Computed values

1. Fe6Ga3AlV2 (space group Immm): MACE-MPA-0 (machine-learned potential) bulk modulus 181 GPa
2. Ba4 Ge1 Si1 (space group R-3m): PET-OMAD-S (machine-learned potential) bulk modulus 17 GPa
3. Au4 Eu1 La1 Pd6 (space group Immm): MACE-MPA-0 (machine-learned potential) bulk modulus 110 GPa
4. As1 K2 Na1 (space group F-43m): MACE-MPA-0 (machine-learned potential) bulk modulus 21 GPa
5. Cu1 Ni1 Pt2 Ti2 Zn2 (space group P-4m2): DFT (PBEsol) bulk modulus 185 GPa
6. Hg8S3Se5 (space group R3m): Stillinger-Weber (force field) bulk modulus 57 GPa
7. F8 Mg1 Zn3 (space group Immm): DFT (PBEsol) bulk modulus 107 GPa
8. Ag1 Ga3 Rh2 (space group P4/mmm): DFT (PBEsol) bulk modulus 148 GPa
9. Al3 Ga1 Rh4 Y2 (space group Amm2): DFT (PBEsol) bulk modulus 127 GPa
10. As1 Ru1 Sb1 (space group P2_1/c): DFT (PBEsol) bulk modulus 132 GPa
11. MgNb2Rh3 (space group P4/mmm): PET-OMat-S (machine-learned potential) bulk modulus 158 GPa
12. Al1 Li1 Se4 Si1 (space group I-4): HSE12 bulk modulus 30 GPa